Computed values

* TlTi$_3$S$_6$ [P-3m1]: DFT (r2SCAN) square root of the Fermi-surface average of v_F² 3.61 10⁵ m/s, plasma frequency along the a axis 2.84 eV, plasma frequency along the b axis 2.84 eV, c-axis plasma frequency 0.41 eV
* Sr3Ag [Pnma]: DFT (r2SCAN) square root of the Fermi-surface average of v_F² 2.87 10⁵ m/s, plasma frequency along the a axis 1.77 eV, plasma frequency along the b axis 2.05 eV, c-axis plasma frequency 2.20 eV
* Sc$_5$Ru [C2/m]: DFT (r2SCAN) square root of the Fermi-surface average of v_F² 1.99 10⁵ m/s, plasma frequency along the a axis 1.73 eV, plasma frequency along the b axis 2.16 eV, c-axis plasma frequency 1.90 eV